First-principles data

The (11-20) face of LiBiO3 in R-3c (8.1 Å thick) was studied in PBEsol, where its CBM depth below vacuum equals 7.0 eV.

The (110) face of ordered Ge0.5Si0.5O2 in C222_1 (15.0 Å thick) was studied in PBE0@PBE, where its CBM depth below vacuum equals 3.0 eV.

Within PBE+D3(BJ), a two-dimensional structure of Bi2Te2Se in R-3m (1-layer slab) is found to have a CBM depth below vacuum of 4.5 eV.

The (010) surface of LaTaO4 in Cmc21 (15.0 Å film) was studied in PBE, where its CBM depth below vacuum equals 2.8 eV.